{"formula": "Ba6Se3TeS2", "sg": "C2/m", "xc": "MS2", "remark": "doubtful", "conduction-band effective mass [m₀]": 0.43}
{"formula": "CaPdAg4", "sg": "F-43m", "xc": "DFT-r2SCAN", "atomic volume [Å³ per atom]": 19.2}
{"formula": "Zn₃Sn", "sg": "R3̄m, rhombohedral", "xc": "GAM", "remark": "doubtful: it relaxed to a cell whose proportions differ from the given one's by over 8%", "mean density of states in a window of roughly ±0.2 eV centred on EF [states/eV per atom]": 0.390, "Fermi velocity averaged over the Fermi surface [10⁵ m/s]": 11.42}
{"formula": "Zr₂MgIn", "sg": "Pmmm, orthorhombic", "xc": "HISS", "mean density of states in a window of roughly ±0.2 eV centred on EF [states/eV per atom]": 0.537, "Fermi velocity averaged over the Fermi surface [10⁵ m/s]": 4.385, "arithmetic mean of the Voigt and Reuss shear moduli [GPa]": 46.63, "Young's modulus E in the Hill approximation [GPa]": 119.1, "ν_VRH": 0.277, "vL (polycrystal) [km/s]": 4.974}
{"formula": "W₂CrSe₄Te₂", "sg": "P3m1, trigonal", "case": "under uniaxial strain of -2.4% in the [0001] direction", "xc": "HSEsol", "remark": "not the ground state; doubtful", "calculated direct band gap [eV]": 1.176}
{"formula": "BaZn₂AlSn", "sg": "I4mm, tetragonal", "xc": "DFT-r2SCAN", "formation enthalpy [eV atom⁻¹]": -0.37}
{"formula": "manganese aluminum (MnAl)", "sg": "P4/mmm, tetragonal", "xc": "HSEsol", "net magnetization [μB/atom]": 1.83}
{"formula": "Ir₂RhTe₃S₆", "sg": "C2/m, monoclinic", "xc": "PET-OMAD-S (machine-learned potential)", "formation enthalpy [eV atom⁻¹]": -0.30}
{"formula": "RuGa₂", "sg": "Fddd, orthorhombic", "xc": "DFT-PBEsol", "atomic volume [Å³ per atom]": 13.8}
{"formula": "Ta₂Ru₃Al", "sg": "P4/mmm, tetragonal", "xc": "DFT-HSE06", "second-order elastic constant C33 [GPa]": 417.4, "second-order elastic constant C44 [GPa]": 116.4, "ν_VRH": 0.315, "vL (polycrystal) [km/s]": 5.595, "shear sound speed (polycrystalline) [km/s]": 2.908, "Debye temperature from elastic constants [K]": 394.8}
{"formula": "Ta₃RuN₄", "sg": "P6̄m2, hexagonal", "xc": "PET-MAD-S 1.6 (machine-learned potential)", "lowest optical phonon frequency at Γ (imaginary shown as negative) [cm⁻¹]": -256.1}
{"formula": "SrPdP", "sg": "I4₁md, tetragonal", "case": "under uniaxial strain of -0.5% in the [100] direction", "xc": "HSE12", "mean density of states in a window of roughly ±0.2 eV centred on EF [states/eV per atom]": 0.317, "E_strain [meV/atom]": 0.179, "uniaxial stress σ (positive in tension) [GPa]": -0.471}
{"formula": "TaPd₂Ni", "sg": "P4/mmm, tetragonal", "case": "(001)-plane biaxial strain: -2.4%", "xc": "DFT-HSE06", "atomic volume [Å³ per atom]": 13.9}
{"formula": "HfZrTi2N2", "sg": "Pm", "xc": "PET-MAD-S 1.6 (machine-learned potential)", "lowest optical phonon frequency at Γ (imaginary shown as negative) [cm⁻¹]": 97.61}
{"formula": "monoclinic digallium trisulfide", "sg": "Cc, monoclinic", "case": "+2.4% biaxial strain parallel to (001), zero out-of-plane strain", "xc": "DFT-r2SCAN", "remark": "doubtful: two programs disagree under PBEsol", "nearest-neighbor distance averaged over all atoms [Å]": 2.255, "distance from gallium to the closest atom in its first coordination shell [Å]": 2.211}
{"formula": "diindium sulfide (In₂S)", "sg": "P3̄m1, trigonal", "xc": "DFT-HSE06", "atomic volume [Å³ per atom]": 26.3}